With PBEsol on HSE06 geometries, we obtain for the nitrogen-zirconium pair (NO–ZrLa) in A-type La₂O₃ (charge +3, spin 1/2, on the O site with 4 La at a mean 2.39 Å, about C1 symmetry, nucleus: O with 1 Zr at 2.17 Å and 3 La at 2.38 to 2.47 Å, 2.81 Å from the atom with the most spin) an isotropic ¹⁷O hyperfine coupling a of -6.19 MHz, an axial ¹⁷O hyperfine coupling b (A∥ = a + 2b) of -4.39 MHz, a quadrupole coupling eQVzz/h of ¹⁷O of 0.94 MHz and a net spin on the atom (in its Voronoi cell) of 0.028 electrons.
Calculations on the niobium-oxygen pair (Nb_Zr–Oᵢ) in monoclinic O₂Zr [P2₁/c, no. 14] (charge 0, spin 1/2, about C1 symmetry, nucleus: O with 3 Zr at 2.06 to 2.12 Å, 4.41 Å from the atom with the most spin) with r2SCAN on HSE06 geometries (remark: this charge is never the stable one; in a test radical the isotropic part was over 25% off the all-electron value) yield an isotropic ¹⁷O hyperfine coupling a of -6.94 MHz and an axial ¹⁷O hyperfine coupling b (A∥ = a + 2b) of -3.78 MHz.
Calculations on manganese at the magnesium position (MnMg) in MgO (magnesium oxide) (charge +1, spin 2, about D4h symmetry, nucleus: O with 5 Mg at 2.08 to 2.10 Å and 1 Mn at 2.16 Å, 2.16 Å from the atom with the most spin, mean of 2 alike) with DD-PBE0 on HSE06 geometries yield an isotropic ¹⁷O hyperfine coupling a of -13.3 MHz, an axial ¹⁷O hyperfine coupling b (A∥ = a + 2b) of -2.52 MHz, a quadrupole coupling eQVzz/h of ¹⁷O of -0.57 MHz and a net spin on the atom (in its Voronoi cell) of 0.077 electrons.
With r2SCAN on HSE06 geometries, we obtain for the boron-boron pair (BSi–BSi) in HfO₄Si [I4₁/amd, no. 141] (charge -1, spin 1/2, about C1 symmetry, nucleus: O with 1 B at 1.44 Å and 2 Hf at 2.13 to 2.21 Å, 2.48 Å from the atom with the most spin) (remark: this charge is never the stable one; in a test radical the isotropic part was over 25% off the all-electron value) an isotropic ¹⁷O hyperfine coupling a of -8.57 MHz and an axial ¹⁷O hyperfine coupling b (A∥ = a + 2b) of -13.2 MHz.
Calculations on the silicon-zinc pair (SiAl–ZnAl) in sapphire (Al₂O₃) (charge -1, spin 1/2, about C1 symmetry, nucleus: O with 1 Si at 1.74 Å and 3 Al at 1.88 to 2.09 Å, 1.74 Å from the atom with the most spin) with DD-PBE0 on HSE06 geometries (remark: this charge is never the stable one) yield an isotropic ¹⁷O hyperfine coupling a of -97.4 MHz, an axial ¹⁷O hyperfine coupling b (A∥ = a + 2b) of -7.80 MHz and a net spin on the atom (in its Voronoi cell) of 0.052 electrons.
Calculations on the carbon-magnesium pair (CO–MgHf) in monoclinic HfO₂ [P2₁/c, no. 14] (charge +1, spin 1/2, on the O site with 3 Hf at a mean 2.08 Å, about C1 symmetry, nucleus: O with 1 C at 1.41 Å, 2 Hf at 2.22 to 2.42 Å and 1 Mg at 2.34 Å, 1.41 Å from the atom with the most spin) with r2SCAN on HSE06 geometries (remark: in a test radical the isotropic part was over 25% off the all-electron value) yield an isotropic ¹⁷O hyperfine coupling a of -30.9 MHz and an axial ¹⁷O hyperfine coupling b (A∥ = a + 2b) of -19.9 MHz.
With PBEsol on HSE06 geometries, we obtain for the titanium-oxygen pair (Ti_Ga–Oᵢ) in monoclinic Ga₂O₃ (charge 0, spin 1/2, on the Ga site with 6 O at a mean 2.00 Å, about C1 symmetry, nucleus: O with 1 Ti at 1.93 Å, 1 O at 1.97 Å and 1 Ga at 2.01 Å, part of the defect and with the most spin) (remark: this charge is never the stable one) an isotropic ¹⁷O hyperfine coupling a of -20.5 MHz, an axial ¹⁷O hyperfine coupling b (A∥ = a + 2b) of -85.9 MHz, a quadrupole coupling eQVzz/h of ¹⁷O of -5.76 MHz and a net spin on the atom (in its Voronoi cell) of 0.521 electrons.
With HSE06, we obtain for chromium at the titanium position (CrTi) in tetragonal O₃SrTi [I4/mcm, no. 140] (charge +1, spin 1/2, about C1 symmetry, nucleus: O with 1 Cr at 1.75 Å, 1 Ti at 2.28 Å and 3 Sr at 2.63 to 2.82 Å, 1.75 Å from the atom with the most spin) (remark: some of the distortion may be the host's own) an isotropic ¹⁷O hyperfine coupling a of 6.75 MHz, an axial ¹⁷O hyperfine coupling b (A∥ = a + 2b) of -4.66 MHz, a quadrupole coupling eQVzz/h of ¹⁷O of -2.72 MHz, a field-gradient asymmetry η of 0.61, a net spin on the atom (in its Voronoi cell) of -0.083 electrons and a net s spin on the atom (in its PAW sphere) of -0.002 electrons.
With DD-PBE0 on HSE06 geometries, we obtain for the silicon-tungsten pair (SiHf–WHf) in HfZrO₄ (hafnium zirconium oxide) [Pc, no. 7] (polar orthorhombic phase, Hf and Zr in alternate (001) planes, charge 0, spin 1, about C1 symmetry, nucleus: O with 1 W at 1.97 Å and 2 Zr at 2.01 to 2.11 Å, 1.97 Å from the atom with the most spin) an isotropic ¹⁷O hyperfine coupling a of 2.03 MHz, an axial ¹⁷O hyperfine coupling b (A∥ = a + 2b) of -2.83 MHz, a quadrupole coupling eQVzz/h of ¹⁷O of -2.44 MHz and a net spin on the atom (in its Voronoi cell) of 0.072 electrons.
With r2SCAN on HSE06 geometries, we obtain for Cu on Zn's site next to N on O's site in wurtzite ZnO [P63mc] (charge +3, spin 1/2, about Cs symmetry, nucleus: O with 4 Zn at 1.90 to 2.02 Å, 3.02 Å from the atom with the most spin, mean of 2 alike) (remark: may be spin-contaminated; in a test radical the isotropic part was over 25% off the all-electron value) an isotropic ¹⁷O hyperfine coupling a of -1.02 MHz and an axial ¹⁷O hyperfine coupling b (A∥ = a + 2b) of -1.17 MHz.
Calculations on osmium at the indium position (OsIn) in bixbyite In₂O₃ [Ia3̄, no. 206] (charge +2, spin 3/2, on the In site with 6 O at a mean 2.18 Å, about S6 symmetry, nucleus: O with 1 Os at 1.97 Å and 3 In at 2.24 to 2.33 Å, 1.97 Å from the atom with the most spin, mean of 6 alike) with r2SCAN on HSE06 geometries (remark: in a test radical the isotropic part was over 25% off the all-electron value) yield an isotropic ¹⁷O hyperfine coupling a of -5.60 MHz and an axial ¹⁷O hyperfine coupling b (A∥ = a + 2b) of 2.76 MHz.
Calculations on the fluorine-nitrogen pair (FO–NO) in zircon-type O₄SiZr (charge -1, spin 1/2, about Cs symmetry, nucleus: O with 1 Si at 1.62 Å and 2 Zr at 2.14 to 2.27 Å, 2.27 Å from the atom with the most spin) with PBEsol on HSE06 geometries (remark: this charge is never the stable one) yield an isotropic ¹⁷O hyperfine coupling a of 1.71 MHz, an axial ¹⁷O hyperfine coupling b (A∥ = a + 2b) of -0.13 MHz, a quadrupole coupling eQVzz/h of ¹⁷O of -2.69 MHz and a net spin on the atom (in its Voronoi cell) of 0.005 electrons.